Q: What does optB88-vdW give for ordered W0.5Mo0.5N (P-3m1) (under uniaxial strain of +0.5% in the [0001] direction)?
A: The electronic DOS in a window of about ±0.2 eV centered on the Fermi energy is 0.471 states/eV per atom, the ⟨vF⟩ is 6.961 10⁵ m/s, the elastic strain energy is 0.461 meV/atom and the σ_uniaxial (tensile > 0) is 3.032 GPa.

Task: estimate the PBEsol result for Mn6GaSn (P-6m2) (under uniaxial strain of +1.6% in the [0001] direction).
Answer: electronic DOS in a window of about ±0.2 eV centered on the Fermi energy 1.373 states/eV per atom, spin polarization around the Fermi energy 44.82 %, highest spin magnetic moment among all atomic sites 1.518 Bohr magnetons, elastic strain energy 2.527 meV/atom and σ_uniaxial (tensile > 0) 4.527 GPa

Task: estimate the LDA result for CsCl-type AuLi (Pm-3m).
Answer: electronic DOS in a window of about ±0.2 eV centered on the Fermi energy 0.265 states/eV per atom and ⟨vF⟩ 8.312 10⁵ m/s

Q: What does LDA give for SeMoS6 (P4/mmm) (at p = 4 GPa) (remark: doubtful)?
A: The electronic DOS in a window of about ±0.2 eV centered on the Fermi energy is 0.597 states/eV per atom.